DFT results

crystal & symmetry & system & theory & remark & base-10 logarithm of the solid solubility of fluorine at 100 °C in atoms per matrix atom & base-10 logarithm of the solid solubility of fluorine at 400 °C in atoms per matrix atom & base-10 logarithm of the solid solubility of fluorine at 800 °C in atoms per matrix atom \\
\hline
Ti$_2$CN & I4$_1$/amd & fluorine interstitial, F_N plus the kicked-out N atom, p_F$_2$ = 1 bar, competing compounds not considered & r2SCAN+rVV10 on rescaled r2SCAN geometries & not checked against measurements; the lowest interstitial has a host atom off its site, which may take a high barrier to reach; in the undisturbed crystal it would dissolve less, bind to vacancies much more strongly and perhaps move faster & -18.8 & -12.2 & -9.0 \\